{"compound": "the aqueous oxidation of the Si-H bond of SiH(SiH3)2-H (a cluster model of silicon) by H2O2 with HF", "system": "3 further explicit waters, etchant at 1 mol/L, its parts already together, one-step oxidation", "method": "LC-ωPBE-D3(BJ)/SMD//B3LYP-D4", "remark": "this method missed its lab check; the change with temperature is unreliable; B3LYP-D4 and ωB97M-V disagree, so the saddle may be misplaced", "decadic logarithm of the Eyring–Polanyi rate per bond in s⁻¹ at 80 °C with the pre-formed etchant complex at 1 mol dm⁻³": -16.1}
{"compound": "the aqueous oxidation of the Si-H bond of SiH(SiH3)2-H (a cluster model of silicon) by Br2", "system": "3 further explicit waters, etchant at 1 mol/L, one-step oxidation", "method": "r2SCAN-D4/SMD//B3LYP-D4", "remark": "this method missed its lab check; the change with temperature is unreliable; rough, as its top isn't a saddle", "log10 of the per-bond transition state theory rate in s⁻¹ at 80 °C in 1 M etchant": 5.8}